Simulation summary

Compound  Symmetry  System  Functional  Remark  Result
clean Si(001)-2×1  -  reaction NH3(g) → NH2* + H* (dissociative adsorption) at the two atoms of one dimer (bare Si and bare Si), 2.36 nm² cell  HSE06-D3(BJ)//r2SCAN+rVV10  not checked against measurements  adsorption energy prior to reaction, negative for binding -1.65 eV; ΔE_rxn from the separated reactants to the product -2.25 eV
ScAl₇N₈  Cm  Na-for-Sc substitution, an ordered alloy, in the growth that favours it most, with chemical potentials relative to the elements of 0 eV for Na and -3.33 eV for Sc  r2SCAN with HSE06 band edges  the host itself is unstable; the chemical potentials are unsure; not checked against measurements  formation energy (charge -2, Fermi level at VBM) 8.04 eV; defect formation energy at mid-gap 2.69 eV
(1̄11) facet of monoclinic HfO₂ hydroxylated to 2.3 terminal and 2.3 bridging OH sites per nm²  -  band of the O-C stretch of C bonded to Mo and O (the higher in wavenumber of 2 such; one mode per cell) at the reacting site after the step Mo(CO)6 → Mo(CO)5* + CO, 1.3 nm² cell  DFT-PBEsol  the product may have lower forms  mean bond distance of the stretching bonds 1.171 Å
amorphous InGaZnO4 of low density (4.75 g/cm³)  -  Zn atom (bonded to 4 O; 2.79 Å from the defect) at interstitial H (charge +1; as a hydroxyl; nearest metals Zn at 2.5 Å, In at 2.6 Å, Ga at 2.6 Å, Zn at 2.6 Å and Zn at 2.8 Å)  DFT-r2SCAN  not checked against measurements; a learned potential made the glass; includes a lasting rearrangement of the glass; without the cell's charged background, about 0.2 eV higher per unit of positive charge; with the core hole its sign may differ  initial-state Zn 1s core-level binding energy shift relative to the Zn average in the defect-free film 0.15 eV; initial-state Zn 1s core-level binding energy shift relative to the same atom in the defect-free structure -0.27 eV
hexagonal GaN  -  C-for-N substitution  DFT-HSE06  a charge may not be stable; not checked against measurements  PL FWHM (300 K, electron capture, initial charge 0) 0.48 eV
model SiOCH: methylated a-SiO₂, 2.8 Si-CH₃ nm⁻², 1.4 OH nm⁻²  -  tris(acetylacetonato)iridium adsorbed on a full inhibitor layer of (dimethylamino)trimethylsilane (bound by SiMe3(NMe2) + H* → SiC3H9* + C2H7N; 0.7 per nm²), 1.45 nm² cell  transition-state theory on HSE06-D3(BJ)//r2SCAN+rVV10  not checked against measurements; crowded by its periodic images; one patch of a glass that a learned potential made; the slab may have a lower form; with estimated vibrations  activation energy for molecular desorption from the Arrhenius equation at 250 °C 1.05 eV; common logarithm of k_des in s⁻¹ for the molecularly adsorbed species leaving intact at 150 °C 6.4; common logarithm of k_des in s⁻¹ for the molecularly adsorbed species leaving intact at 250 °C 8.8; common logarithm of k_des in s⁻¹ for the molecularly adsorbed species leaving intact at 350 °C 10.4
Si3Ge (P-4m2) with As on 6.25% of the Ge sites (7.5×10²⁰ cm⁻³)  -  ordered alloy, periodic array of neutral dopants, at the undoped r2SCAN lattice, no spin-orbit coupling  TASK on r2SCAN geometries  the same calculation in HSE06 missed its lab check  optical mass for the same number of electrons added to the frozen bands of the undoped host 0.433 m_e; ħω_p (unscreened, undoped host in the RBA, equal electron density) 1.55 eV
interstitial O in a heterostructure of amorphous HfO₂ between TaN(001) electrodes  -  2.1 Å from the electrode's outer plane at interface 1, 8.0×10¹³ per cm²  DFT-HSE06  one site in one model; only its sign was checked against measurements  ΔΦ_B,n (> 0 when the effective work function increases) -0.04 eV
gaseous cyclo[CH(CH3)CH2CH2CH2CH2CH2]  -  -  PBE0-D3(BJ)  -  total dipole moment 0.13 D; E_HOMO -8.20 eV; calculated H-L gap 8.07 eV; E_ZPE 520.7 kJ mol⁻¹; S_m° (T = 298 K) 340 J/(mol K)
monoclinic P21/c ZrO₂ doped with 6.25% Ti on the cation sites  -  clamped to the polar phase's (001) plane at +1% biaxial strain, in its own lowest orientation, one quasi-random Zr30Ti2O64 cell  DFT-r2SCAN  not checked against measurements  relative energy (polar Pca2_1 film = 0) -39.8 meV per formula unit
H diffusion along the Σ3 (112)[1-10] symmetric tilt grain boundary in fcc Rh  -  -  DFT-PBEsol  the same calculation in r2SCAN missed its lab check  Q along [11̄0] (formation + migration) 0.03 eV; Q along [111̄] (formation + migration) 0.74 eV; minimum activation energy over directions, referenced to bulk diffusion -0.46 eV; Q_gb − Q_v + E_seg (minimum over directions, E_seg < 0 for segregation) -0.71 eV
gaseous La(OH)3  -  name: trihydroxolanthanum  ωB97M-V without VV10//ωB97X-D3(BJ)  not checked against measurements  mean static electronic polarizability ⟨α⟩ 8.17 Å³
bare W(110) surface  -  reaction [C3H8N]* + HfCl4 → Cl* + [C3H8N]HfCl3* at a full inhibitor layer of trimethylamine (bound by NMe3 → C3H8N* + ½ H2; 3.4 per nm²), 1.48 nm² cell, gas at 10 Pa  transition-state theory on optB88-vdW//r2SCAN+rVV10  not checked against measurements; a product has no bond to the surface, and might desorb; includes a rearrangement of the surface; the product can fall back, so it assumes a further step that takes 1 s; the top may be a constrained point on the way into the layer; with estimated vibrations  log10 of the site-normalised net rate (s⁻¹) at 150 °C, parallel reactions not considered -4.9; log10 of the site-normalised net rate (s⁻¹) at 250 °C, parallel reactions not considered -6.7; log10 of the site-normalised net rate (s⁻¹) at 350 °C, parallel reactions not considered -7.8
single K atom on freestanding 1T-TiS₂ monolayer with two S vacancies at nearest sites on opposite faces  -  -  HSE06+rVV10 on r2SCAN+rVV10 geometries  the same calculation in r2SCAN+rVV10 missed its lab check; the empty opening is metastable; a site away from the opening is lower  E_ads at the most favorable site, referenced to the isolated atom, positive for binding 3.16 eV; ΔE_min (ref. adatom on pristine sheet) 0.01 eV
Ti-doped orthorhombic Pbcn HfO₂ with 6.25% of cation sites doped  -  clamped to the polar phase's (111) plane at +3% biaxial strain, in its own lowest orientation, one quasi-random Hf30Ti2O64 cell  HSE06 on r2SCAN+rVV10 geometries  not checked against measurements  calculated band gap E_g (counting any defect levels) 5.21 eV
Zr/1H-WS₂ free-standing monolayer with one S2 double vacancy, both S atoms of a column removed (one Zr atom)  -  at the transition state for passing through  r2SCAN+rVV10  -  sheet distortion energy (E_dist) 6.42 eV
reaction Mo((CH3)3CN)2(N(CH3)2)* → Mo((CH3)3CN)(N(CH3)2)* + (CH3)3CN* on Si-terminated hexagonal MoSi2(10-11)  -  -  optB88-vdW//rev-vdW-DF2  this method puts whole depositions too far uphill  reaction energy at infinite separation of the adsorbed species -0.41 eV
intact N₂ molecule in the interstitial space of amorphous In–Ga–Zn oxide (In/Ga/Zn = 1/1/2)  -  at a site beside a void where it rests at charge 0 as an N2 molecule, with N bonded to no metal, and N bonded to no metal, Fermi level at the conduction band minimum, against N2 gas  DFT-HSE06  a learned potential made the glass; not checked against measurements; without dispersion; one site in one model  energy of formation for charge state 0 1.14 eV
electron-impact ion-pair formation from gas-phase BF(OH)₂ giving B(OH)₂⁺ and F⁻  -  -  r2SCAN-D4//ωB97X-D3(BJ)  not checked against measurements  thermodynamic threshold energy at 0 K 10.67 eV
aqueous Si–H hydrolysis on silicon with H₃PO₄ as promoter (cluster model: Si(SiH₃)₃-H)  -  3 further explicit waters, etchant at 1 mol/L, direct path with no adduct  PBE0-D3(BJ)/SMD//B3LYP-D4  this method missed its lab check; the change with temperature is unreliable  decadic logarithm of the Eyring–Polanyi rate per bond in s⁻¹ at 80 °C with etchant at 1 mol dm⁻³ -9.6; decadic logarithm of the Eyring–Polanyi rate per bond in s⁻¹ at 160 °C with etchant at 1 mol dm⁻³ -7.4
TS2 for Sn–O bond cleavage in Sn(OH)₃-OSn(OH)₃ (SnO₂ cluster model) by aqueous HF₂⁻  -  no further explicit waters, etchant at 1 mol/L, a path on which the metal first binds the new group; at this point: Sn-O breaks and H transfer  B3LYP-D4/C-PCM  -  tin–oxygen separation along the bond to the leaving group 3.157 Å; imaginary frequency (absolute value) 79 cm-1
t-phase Hf₀.₅Zr₀.₅O₂ (P42/nmc) doped with 6.25% Gd (cation-site basis) and 3.12% F (anion-site basis)  -  stress-free, one quasi-random Hf15Zr15Gd2O62F2 cell  HSE06 on r2SCAN+rVV10 geometries  the same calculation in r2SCAN+rVV10 missed its lab check  total energy difference with respect to the polar Pca2_1 polymorph 45.5 meV per formula unit
native copper oxide modeled as Cu₂O(100) with 5.6 bridging OH nm⁻²  -  reaction Hf(NMe2)4 → Hf(NMe2)3* + NMe2* (Hf(NMe2)4 = tetrakis(dimethylamido)hafnium) at a full inhibitor layer of acetic acid (bound by AcOH + OH* → C2H3O2* + H2O; 5.6 per nm²), 1.43 nm² cell, gas at 10 Pa  transition-state theory on HSE06-D3(BJ)//r2SCAN+rVV10  not checked against measurements; a surface atom is drawn up, over an unknown barrier; from a constrained structure, not a true saddle; its electronic state is in doubt; with estimated vibrations  common logarithm of the forward reaction rate coefficient (per second, from the adsorbed state) at 250 °C -15.2
In,Ta co-doped antipolar orthorhombic Pbca ZrO₂ with 6.25% In and 6.25% Ta on the cation sites  -  stress-free, one quasi-random Zr28In2Ta2O64 cell  r2SCAN+rVV10  not checked against measurements  total energy difference with respect to the polar Pca2_1 polymorph -12.6 meV per formula unit